Q: What does DFT-r2SCAN give for TaN [P-6m2]?
A: The bulk N(EF) is 0.0277 states/(eV atom).

Task: estimate the DFT-r2SCAN result for osmium [#194].
Answer: bulk N(EF) 0.577 states/(eV atom)